crystal	symmetry	system	functional	remark	result
the aqueous oxidation of the Si-Si bond of Si(OH)3-SiH3 (a cluster model of silicon) by H2O2	-	4 further explicit waters, etchant at 1 mol/L, multistep oxidation	PBE0-D3(BJ)/SMD//B3LYP-D4	this method missed its lab check	ΔG_RC relative to isolated reactants (T = 25 °C) 9.4 kJ/mol; free energy of the adduct intermediate relative to the isolated reactants at 25 °C 65.8 kJ/mol; TS2 free energy at 25 °C referenced to infinitely separated reactants (Si-O bond making, Si-Si and O-O bond breaking, 2 H transfers) 80.1 kJ/mol; Gibbs free energy change from the separated reactants to the product complex at 25 °C -521.0 kJ/mol
loss of one H atom from adsorbed CH3CH2CH2 to the Ni/Si-terminated NiSi(111) surface, leaving CH3CHCH2* and H*	-	-	r²SCAN+rVV10//rev-vdW-DF2	not checked against measurements	reaction energy for separately adsorbed reactants and products -0.31 eV
Si	-	Cu substitutional, defects of charge -1, ignoring scattering from mobile carriers	HSE06 (partly with r²SCAN force constants) + T-matrix and Boltzmann transport	the same calculation in r2SCAN missed its lab check on dopants that give free carriers; rough, as its electronic state depends on the k-points; the force constants are rough	lattice contribution to the thermal conductivity at 300 K with 1 × 10¹⁷ defects per cm³ 172 W/(m K); lattice thermal conductivity at 300 K for a defect concentration of 1 × 10¹⁸ cm⁻³ 160 W/(m K); κ_lat(300 K) at a defect concentration of 1×10¹⁹ cm⁻³ 118 W/(m K); lattice thermal conductivity (LTC) with 1 × 10^20 defects/cm^3 at T = 300 K 52.8 W/(m K)
solid Ga2Br6	-	molecular crystal, space group P21/c, 2 formula units per primitive cell	rev-vdW-DF2	-	ρ 3.990 g/cc; lattice repeat distance along the unique axis 5.556 Å; Γ-point frequency of the lowest optical branch 24 1/cm
wurtzite CdS	-	O replacing S, at the chemical-potential limit giving the lowest formation energy, Δμ(O) = -1.98 eV, Δμ(S) = -0.92 eV (elemental references)	r²SCAN+rVV10 with HSE06 band edges	not checked against measurements	defect formation energy of the +2 charge state for E_F at the valence band edge 1.37 eV; defect formation energy of the 0 charge state for E_F at the valence band edge 0.60 eV; energy of defect formation with the Fermi level at the gap centre 0.60 eV
amorphous In-Ga-Zn oxide (In:Ga:Zn = 1:4:1)	-	O atom (bonded to 2 In and 1 Ga; 2.84 Å from the defect) at an O vacancy (charge +2; the missing O was bonded to 3 Ga; nearest metals Ga at 1.8 Å, Ga at 2.1 Å, Ga at 2.3 Å, In at 2.8 Å and Ga at 3.3 Å)	r²SCAN	such values missed their lab check; a learned potential made the glass; includes a lasting rearrangement of the glass	¹⁷O quadrupolar coupling constant C_Q 5.84 MHz; EFG tensor asymmetry 0.07
vapor-phase Si(CF3)F2 splitting into neutral SiF2 and CF3 fragments	-	-	PBE0-D3(BJ)//ωB97X-D3(BJ)	not checked against measurements	bond strength (BDE, 0 K) 1.48 eV
aqueous conversion of [As(C2O4)(OH)] (trigonal pyramidal, singlet, ligand bound by 2 carboxyl O) to [As(C2HO4)(OH)2] (trigonal pyramidal, singlet, ligand bound by 1 carboxyl O, protonated at carboxyl O)	-	balanced by liquid water; ligand, in any protonation state: oxalate	ωB97M-V/SMD//B3LYP-D4 with no outer waters	not checked against measurements	standard-state Gibbs free energy change (25 °C) 13.3 kJ/mol
Ge	-	vanadium interstitial, total spin moment of 3 μB in the +2 charge state and 4 μB in the +1 charge state	r²SCAN + one-dimensional multiphonon theory with HSE06 coupling	other routes probably dominate; such values missed their lab check badly, and real capture can be far faster	hole capture cross-section σ_p at 300 K via direct multiphonon emission, defect charge q = +1 before capture 2.1e-22 cm²
interstitial H in amorphous InGaZnO4	-	168-atom sample no. 2	HSE06	a learned potential made the glass; not checked against measurements; the RPA puts such levels lower in energy	(+1/-1) CTL below the CBM (minimum-energy site for each charge, hydridic H only at -1) -0.79 eV; depth of the thermodynamic transition level ε(+1/-1) below the CBM, using the most stable site for each charge -0.70 eV
isolated neutral N–Tc diatomic system	-	b = 0 trajectory on the lowest electronic state found, as a function of relative translational energy	scalar-relativistic PBE0	not checked against measurements	r_min(E = 1 eV) 1.251 Å; r_min(E = 3 eV) 1.215 Å; r_min(E = 10 eV) 1.127 Å; r_min(E = 30 eV) 0.994 Å; r_min(E = 100 eV) 0.809 Å; r_min(E = 300 eV) 0.626 Å
inward diffusion of O at the W(110) surface	-	1.8 O atoms/nm², from its most stable site on the surface to that 2.15 to 4.3 Å deep	BEEF-vdW + harmonic transition-state theory on rescaled rev-vdW-DF2 geometries and vibrations	-	decadic logarithm of the 200 °C rate coefficient in s⁻¹ -46.6; decadic logarithm of the 300 °C rate coefficient in s⁻¹ -36.3; decadic logarithm of the 400 °C rate coefficient in s⁻¹ -29.0
CH3C(CH2)OH adsorbed on Ru(0001)	-	-	detailed balance with unit sticking on optB88-vdW//rev-vdW-DF2	the same calculation in rev-vdW-DF2 missed its lab check on binding energies	desorption rate constant at 200 °C, log10(k/s⁻¹) 2.8; desorption rate constant at 300 °C, log10(k/s⁻¹) 5.4; desorption rate constant at 400 °C, log10(k/s⁻¹) 7.2
Ta(CH3)Cl* → TaCl* + CH3* on Si-terminated TaSi2(10-12)	-	-	harmonic transition-state theory on RPBE//rev-vdW-DF2	-	log₁₀ of the forward rate constant k_f (s⁻¹) at 200 °C 8.6; log₁₀ of the forward rate constant k_f (s⁻¹) at 300 °C 9.4; log₁₀ of the forward rate constant k_f (s⁻¹) at 400 °C 10.0; log10(k_rev/s⁻¹) at 300 °C, per site at unit coverages 4.9
vanadium on W's site in free-standing monolayer WSSe (Janus 2H)	-	-	rev-vdW-DF2	-	q at E_F = E_VBM + E_g/2 -1 e
amorphous 3:1:2 indium-gallium-zinc oxide	-	In atom (bonded to 4 O at 2.05 to 2.15 Å), non-defective cell, melt-quench realization 1	r²SCAN with semicore states	such values missed their lab check, which had only other elements; a learned potential made the glass; the sign means little, as η is near 1	quadrupole coupling constant C_Q of ¹¹⁵In 298 MHz
non-crystalline SiO2 carrying 4.1 OH per nm² of surface	-	surface O atom (bonded to Si, and to Si of the adsorbate; 0.6 Å below the adsorbate-free surface's top heavy atom; one of 3 alike) beside the adsorbed product of the step O-H* + (O)2SiHCl* → (O)3SiH* + HCl (earlier: SiHCl3 binds at O-H and loses Cl as HCl, then the grafted group loses Cl as HCl to another O-H), adsorbed at an areal density of 0.69/nm²	r²SCAN ΔSCF on r²SCAN+rVV10 geometries	its lab check passed, but had no case like this; one small patch, and a learned potential made the glass; the surface is metastable, as it has a lower form; the product may have lower forms	O 1s core-electron binding energy (CEBE) from the adsorbate-free substrate's vacuum level on a scale anchored to one measured line 538.32 eV; XPS chemical shift of O 1s from the substrate component 0.12 eV; initial-state part of BE(O 1s) − BE(substrate O 1s) 0.02 eV; O 1s XPS shift due to final-state effects, measured from the substrate's own peak 0.10 eV
[Ga(H2O)6]³⁺(aq) + C2H6O2(aq) ⇌ [Ga(C2H6O2)(H2O)4]³⁺(aq) + 2 H2O	-	ligand, in any protonation state: ethylene glycol	r²SCAN-D4/SMD//B3LYP-D4 with 12 explicit outer waters	the same calculation in ωB97M-V/SMD missed its lab check; the method's mean absolute error on like measurements is 1.9 log units	log10 K_assoc at T = 25 °C -0.2
rutile SnO2	P42/mnm	Ga replacing Sn, charge 0, spin 1/2, about C2v symmetry, nucleus: Sn with 6 O at 2.05 to 2.09 Å, 4.75 Å from the atom with the most spin	r²SCAN on HSE06 geometries	the isotropic part lacks core polarization	isotropic ¹¹⁹Sn hyperfine coupling constant A_iso 18.8 MHz; anisotropic ¹¹⁹Sn hyperfine coupling constant b (A∥ = a + 2b) 0.49 MHz
rhombohedral GeTe	-	In replacing Ge	r²SCAN+rVV10	-	indium Bader net charge at a total defect charge of 0 0.65 e; indium Bader net charge at a total defect charge of -1 0.52 e
MoSi2	I4/mmm	C11b structure, in compression along [100], other stresses relaxed	r²SCAN	-	lowest elastic wave modulus when strained 8% in compression 145.6 GPa; lowest elastic wave modulus when strained 10% in compression 123.7 GPa
pseudomorphic Ni on monolayer h-BN	-	-	rev-vdW-DF2	the same calculation in r2SCAN+rVV10 missed its lab check on wetting; the program warned about an electronic state; a layer relaxed to another structure in this method	adsorption energy per atom of the first monolayer, free-atom reference (positive = exothermic) 3.50 eV
F-43m 3C-SiC with P impurities filling 3.12% of the Si sites (N_P = 1.5×10²¹ cm⁻³)	-	neutral dopants on a regular lattice, r2SCAN cell of the dopant-free crystal, SOC off	TASK on r²SCAN geometries	the same calculation in HSE06 missed its lab check	electron optical mass (pristine host, rigid-band model, same carrier concentration) 0.348 m₀; unscreened ħω_p (undoped host, rigid bands, same electron concentration) 2.45 eV
Si–N bond-breaking reaction between HF2⁻ and a cluster mimicking silicon nitride (Si(NH2)2F-NHSiH3) under aqueous conditions	-	with 6 extra explicit water molecules and 1 M etchant, via an associative route	ωB97M-V/C-PCM//B3LYP-D4	this method missed its lab check; probably overstates the barrier, as another protonated group would leave first; ωB97M-V's Si-N barriers are far below those from measured etch rates	activation free energy at 25 °C (largest rise from the reactants or any earlier minimum) 56.4 kJ/mol; common logarithm of the transition-state theory (TST) rate per bond per second in 1 molar etchant at 25 °C 2.9
Ti5Si3	P63/mcm	Cu diffusion via vacancies, substitutional on the Ti site, paired with V_Ti	r²SCAN	this method missed its lab check	activation energy of diffusion at a fixed vacancy concentration 2.37 eV
Al2La	Fd-3m	0.2 atomic percent excess aluminum	r²SCAN + transition-state theory with r²SCAN vibrations	this method missed its lab check on diffusion in compounds; a lower path may exist	E_a of the formula-unit net-transport diffusivity (not tracer) at 300 °C 1.71 eV; log10 of the mass-transport (not tracer) diffusion coefficient of whole formula units in cm²/s at 100 °C -29.7; log10 of the mass-transport (not tracer) diffusion coefficient of whole formula units in cm²/s at 300 °C -21.6; log10 of the mass-transport (not tracer) diffusion coefficient of whole formula units in cm²/s at 400 °C -19.3; frequency factor D_0 for net diffusion of complete formula units, not tracer diffusion 3e-07 cm²/s; activation volume for net-transport (non-tracer) diffusion of whole formula units 0.86 atomic volumes
amorphous oxide of Ga and Zn in the atomic ratio 5:1	-	Zn atom (neighbours O at 1.92, 1.97, 2.03, 2.10 and 2.37 Å; nearest metal Zn at 3.00 Å; 4.25 Å from the defect) at an O vacancy holding two H (charge +1; as unbonded H and H on metal; the missing O was bonded to 3 Ga; nearest metals Ga at 1.7 Å, Ga at 2.1 Å, Ga at 2.5 Å, Ga at 3.0 Å and Ga at 3.4 Å)	r²SCAN	a learned potential made the glass; the isotropic part lacks core polarization; this form is never the stable one in HSE06	⁶⁷Zn isotropic hf coupling 5.9 MHz; smallest-magnitude principal component of the zinc-67 hyperfine interaction 5.2 MHz; principal value of A(⁶⁷Zn) with the second-largest magnitude 5.5 MHz; principal ⁶⁷Zn HFCC (largest in magnitude) 6.9 MHz
Co at the fcc Rh Σ9 (114)[1-10] symmetric tilt GB	-	one solute per 1.23 nm² of GB, occupying the Rh site that is most compressed	r²SCAN	this method missed its lab check	solute segregation energy, referenced to a substitutional site in bulk Rh (negative values favour segregation) -0.15 eV
layer of (100)-oriented o-Hf0.5Zr0.5O2 with an amorphous SiO2 underlayer	-	Hf atom (bonded to 7 O at 2.04 to 2.29 Å; 2.5 Å from the defect's centre; 1.4 Å into the orthorhombic Hf0.5Zr0.5O2 from the interface) at an O vacancy (charge +2; 0.7 Å into the amorphous SiO2 from the interface) in a stack	HSE06 ΔSCF	atoms' shifts narrowly missed their lab check; one small model of the interface; the alloy is an ordered stand-in; atoms move off their sites; the frozen core made Hf's shifts 21% too large in test molecules	Hf 4f chemical shift relative to the same atom in the absence of the defect 0.32 eV
amorphous WO3 with an OH density of 4.1 nm⁻², as a model of native W oxide	-	reaction O-H* + MoOCl4 → O-MoOCl3* + HCl, A = 1.46 nm², P = 10 Pa	transition-state theory on r²SCAN+rVV10	this method missed its lab check on sticking probabilities; a lower path may exist; one patch of a glass that a learned potential made; the saddle may be that of another motion	log10 of the net turnover frequency in s⁻¹ at 150 °C, neglecting competing reactions 1.0; log10 of the net turnover frequency in s⁻¹ at 250 °C, neglecting competing reactions 0.8; log10 of the net turnover frequency in s⁻¹ at 350 °C, neglecting competing reactions 0.7; log10 of the net turnover frequency in s⁻¹ at 450 °C, neglecting competing reactions 0.6
hydroxylated monoclinic HfO2(-111), with 2.3 terminal OH and 2.3 bridging OH per nm²	-	band of the O-H stretch of hydrogen-bonded OH bonded to two Hf (the lower in wavenumber of 2 such; one mode per cell) at the reacting site after the step O-H* + Hf(OMe)4 → O-Hf(OMe)3* + MeOH, 1.3 nm² cell	r²SCAN+rVV10	such values missed their lab check in r2SCAN+rVV10; the product may have lower forms; rough for a hydrogen-bonded group	Morse-estimated fundamental ν_01 2985 1/cm
gaseous PFBr2	-	name: dibromofluorophosphine	CCSD(T)//ωB97X-D3(BJ)	not checked against measurements	adiabatic ionization energy 9.79 eV; adiabatic EA 1.46 eV; anion VDE 3.72 eV